{"compound": "TiHfCrO6", "space_group": "#102", "method": "hybrid DFT (HSE06)", "maximum absolute site-projected moment within Cr spheres [μB]": 1.74}
{"compound": "Ni4CdCs5F15", "space_group": "#194", "method": "r²SCAN+U", "average Bader volume per Cs atom [Å3]": 32.0, "average Bader volume per Cd atom [Å3]": 14.1, "average Bader volume per Ni atom [Å3]": 8.8, "average Bader volume per F atom [Å3]": 14.1}
{"compound": "Cu6YO8", "space_group": "#225", "method": "DFT (r2SCAN)", "oxygen electric field gradient (Vzz) [×10²¹ V/m²]": -12.8, "(Vxx − Vyy)/Vzz at the O site": 0.13, "modulus of the oxygen nuclear quadrupole coupling e²Qq/h [MHz]": 7.92, "highest O NQR frequency [MHz]": 2.37}
{"compound": "K3Se2S", "space_group": "#189", "method": "hybrid DFT (HSE06)", "theoretical smallest direct gap [eV]": 2.23, "theoretical SOC-corrected band gap [eV]": 1.59, "theoretical direct gap Eg,dir with spin-orbit coupling included [eV]": 2.12}
{"compound": "Y2IrPdSi4", "space_group": "Amm2", "method": "DFT (r2SCAN)", "worst-axis ρ0λ [×10⁻¹⁶ Ω m²]": 45.0}
{"compound": "TaCa6O8", "space_group": "#225", "method": "DFT (r2SCAN)", "spontaneous magnetization [T]": 0.013, "spin polarization ratio at the Fermi level [%]": 19}
{"compound": "C18H32CdN6O6S2", "space_group": "#2", "method": "r²SCAN+rVV10", "dNN(N–H) [angstrom]": 1.01, "dNN(H–C) [angstrom]": 1.08, "dNN(C–C) [angstrom]": 1.37, "dNN(O–S) [angstrom]": 1.46, "dNN(N–Cd) [angstrom]": 2.38}
{"compound": "AlRu5Ge4", "space_group": "#123", "method": "DFT (r2SCAN)", "electronic DOS at the Fermi energy [per eV per atom]": 0.19}